Computed values

Formula	Symmetry	Theory	m$_{e}$* [mₑ]
Cs$_{2}$MnCl$_{4}$F$_{2}$	I4/mmm	r2SCAN+U+rVV10	5.00
Ba4Mg(CN2)4F2	P21/c	r2SCAN meta-GGA	2.00
Pb$_{2}$HgI$_{4}$	R$\bar{3}$m	r2SCAN+rVV10	0.36
C9H12N2O7S	P-1	r2SCAN+rVV10	41.00
CuZnAuO4	Imma	r2SCAN meta-GGA	1.30
C10H12N6O	C2/c	r2SCAN+rVV10	9.80
Mg3Mn4O7	Immm	r2SCAN+U	0.34
AgMg$_{3}$(CO$_{3}$)$_{4}$	C2	r2SCAN meta-GGA	8.20
Cs2CeCo2O6	R-3m	r2SCAN+U	25.00
Sr$_{2}$SnIrO$_{6}$	P2$_{1}$/c	r2SCAN meta-GGA	8.50
C22H17N	C2	r2SCAN+rVV10	2.00
Li2ClF	P4/nmm	r2SCAN meta-GGA	0.61
Ca$_{2}$MoO$_{5}$	C2	r2SCAN meta-GGA	9.80
C8H18Cl2N6O4Pt	P-1	r2SCAN+rVV10	30.00
TlCrPuO6	P-31c	r2SCAN meta-GGA	23.00
KUVO6	P21/c	r2SCAN meta-GGA	5.50
Hf$_{2}$MoO$_{4}$(PO$_{4}$)$_{2}$	Pbcn	r2SCAN meta-GGA	3.70
CdIn$_{2}$NpCl$_{8}$	P2/m	r2SCAN+rVV10	40.00
CsPaWO$_{6}$	Imma	r2SCAN meta-GGA	1.00
Ce2ScI6	C2/m	r2SCAN+rVV10	1.90
C$_{18}$H$_{24}$I$_{2}$	P$\bar{1}$	r2SCAN+rVV10	2.80
C$_{10}$H$_{9}$AuBrNS	P$\bar{1}$	r2SCAN+rVV10	3.60
LaBi$_{3}$Te$_{6}$	P2$_{1}$/m	r2SCAN+rVV10	0.56
ZnVP$_{2}$O$_{7}$	P2$_{1}$/c	r2SCAN+U	0.54
C$_{12}$H$_{24}$Ca$_{2}$CoN$_{6}$O$_{24}$	P$\bar{1}$	r2SCAN+U+rVV10	49.00
Cs$_{6}$H$_{5}$F	C2/m	r2SCAN+rVV10	0.57
Nb$_{3}$AtBr$_{7}$	P3m1	r2SCAN+rVV10	6.40
Al$_{4}$SnSe$_{7}$	Pc	r2SCAN+rVV10	0.63
Na$_{2}$(NH$_{3}$)$_{8}$P$_{3}$H$_{3}$	P2$_{1}$/m	r2SCAN+rVV10	0.89
Mg$_{2}$IrH$_{7}$	R$\bar{3}$m	r2SCAN meta-GGA	0.62
SI2O6	C2/c	r2SCAN+rVV10	0.81
Pb$_{4}$Eu$_{3}$BiO$_{14}$	R$\bar{3}$m	r2SCAN meta-GGA	5.40